Q: What does harmonic transition-state theory on r²SCAN+rVV10//rev-vdW-DF2 give for the step H2O* + F* → HF* + OH* on Ir(111) with a preadsorbed F coverage of 13.6 nm⁻² (surface cell area 1.03 nm²) (remark: the same calculation in rev-vdW-DF2 missed its lab check on clean surfaces' barriers; the barrier may be too low, as DFT didn't follow the whole path; may be too fast, as any rise to the separated fragments isn't counted)?
A: The common logarithm of the rate constant of the forward reaction in s⁻¹ per site, at 200 °C and unit coverages is 6.8, the common logarithm of the rate constant of the forward reaction in s⁻¹ per site, at 300 °C and unit coverages is 8.0 and the common logarithm of the rate constant of the forward reaction in s⁻¹ per site, at 400 °C and unit coverages is 8.8.

Task: estimate the r²SCAN-D4//ωB97X-D3(BJ) result for the gas-phase dissociation Pd(PF3)2 → Pd(PF3) + PF3 (remark: not checked against measurements).
Answer: bond dissociation energy at 0 K 1.47 eV

Q: What does transition-state theory with Eckart tunneling on r²SCAN-D4//ωB97X-D3(BJ) give for the gas-phase reaction Ru(C2H5)Cp(CO)2 + Si(NH2)4 → Ru(NHSi(NH2)3)(C2H5)(CO)2 + CpH (second reactant: a molecular model of an amino group; surface modeled: silicon nitride) (remark: not checked against measurements; another of the model's groups binds in the highest saddle, which may lie too low)?
A: The log₁₀[k∞(100 °C)/(cm³ molec⁻¹ s⁻¹)] is -26.3, the log₁₀[k∞(200 °C)/(cm³ molec⁻¹ s⁻¹)] is -24.3, the log₁₀[k∞(300 °C)/(cm³ molec⁻¹ s⁻¹)] is -22.9 and the log₁₀[k∞(400 °C)/(cm³ molec⁻¹ s⁻¹)] is -21.9.

Task: estimate the LAK on r²SCAN geometries result for an O atom (bonded to 3 In and 1 Ga; 3.01 Å from the defect) at interstitial H (charge +1; as a hydroxyl; nearest metals Ga at 2.3 Å, In at 2.8 Å, In at 2.9 Å, In at 3.2 Å and In at 3.3 Å) in amorphous InGaZnO4 of low density (5.53 g/cm³) (remark: such values missed their lab check; a learned potential made the glass).
Answer: ¹⁷O quadrupolar coupling constant C_Q 2.64 MHz

Q: What does transition-state theory on optB88-vdW//r²SCAN+rVV10 give for the reaction [C4H9O3P]H* + Hf(MeCp)2Me(OMe) → [C4H9O3P]Hf(MeCp)2(OMe)* + CH4 (Hf(MeCp)2Me(OMe) = methoxo(methyl)bis(methylcyclopentadienyl)hafnium) at a full inhibitor layer of butylphosphonic acid (bound by BuPO3H2 → PC4H10O3* + ½ H2; 5.4 per nm²), less one molecule per cell, on bare Cu(111) (1.48 nm² cell, gas at 10 Pa) (remark: not checked against measurements; the reference layer relaxed to a lower form; with estimated vibrations)?
A: The Arrhenius activation energy of the reaction from the adsorbed state at 250 °C is 2.25 eV, the log10 of the rate constant from the adsorbed state in s⁻¹ at 250 °C is -10.1, the common logarithm of the rate coefficient for the reverse process (per second) at 250 °C is 5.1 and the log10 γ (γ = reaction probability per collision) at 250 °C is -22.1.

Q: What does r²SCAN on r²SCAN+rVV10 geometries give for a C atom (in C6H18N3Ti; bonded to 3 H and N; one of 6 alike) of the adsorbed product of the step Ti(NMe2)4 → Ti(NMe2)3* + NMe2* on bare (110)-oriented tungsten surface (coverage 0.88 × 10¹⁴ cm⁻²) (remark: the product may have lower forms)?
A: The initial-state Bader charge of C (no core hole) is 0.27 e, the Bader charge of C with the core hole (hole charge included) is -0.80 e, the change in adsorbate Bader electron population from the ground state to the core-hole state (overestimates electron transfer) is 0.57 and the range of initial-state C 1s core-level shifts among like atoms (max − min) is 0.53 eV.

Task: estimate the PBEsol + Boltzmann transport with a constant mean free path result for Pt3Bi2S2 (space group I213, cubic) (r2SCAN lattice parameters and atomic positions) (remark: not checked against measurements).
Answer: transverse orbital magnetoresistance ratio averaged over three axes for field times mean free path of 100 T nm 1.3 %, transverse orbital magnetoresistance ratio averaged over three axes for field times mean free path of 1000 T nm 49 %, orbital Δρ/ρ (B ∥ I, three-axis average, Bℓ = 100 T nm) 0.65 % and orbital Δρ/ρ (B ∥ I, three-axis average, Bℓ = 1000 T nm) 22 %

Task: estimate the r²SCAN with semicore states result for an O atom (bonded to 1 In and 2 Ga at 1.82 to 2.12 Å) in amorphous oxide of In and Ga in the atomic ratio 1:2 (quenched structure 1, no defects) (remark: such values missed their lab check; a learned potential made the glass).
Answer: ¹⁷O quadrupolar coupling constant C_Q 5.12 MHz